r2SCAN predicts that MgZnO2 in P-4m2 (+2% uniaxial strain along [001]) has an elastic strain energy of 0.727 meV/atom and a stress along the uniaxial loading direction (positive for tension) of 1.179 GPa.
MACE-MPA-0 (machine-learned potential) predicts that orthorhombic PtSi in Pnma (uniaxially strained by -1% along [001]) has an elastic strain energy of 0.821 meV/atom and a stress along the uniaxial loading direction (positive for tension) of -1.726 GPa.